Simulation summary

## tetragonal rutile SnO2, carbon replacing oxygen, net spin 0 μB at charge +4 and 1 μB at charge +3, in a metastable form at charge +4 and +3
HISS results
remark: it has rearranged away from the named sites; one charge is never the lowest (negative U); the same atoms are lower as another defect; an unsure charge correction; from an extrapolated curve; such values missed their lab check
relaxation energy (charge +3, from the geometry of charge +4): 1.40 eV
Huang Rhys factor (charge +3, from the geometry of charge +4): 38

## bare β-Ga2O3 (010) surface, Al atom (in C2H6Al; bonded to 2 C, and to 2 O of the surface) of reacted AlMe3 (split into C2H6Al (on Ga and O) and CH3 (on Ga)), coverage 0.73 per nm²
HSE06 ΔSCF on r2SCAN+rVV10 geometries results
remark: its lab check passed, but had no case like this; the surface is metastable, as it has a lower form; its calibration, in a metal, may not carry over; other products may be lower
core-level Al 2p3/2 binding energy (from the vacuum level of the adsorbate-free surface, calibrated to one measured line): 80.08 eV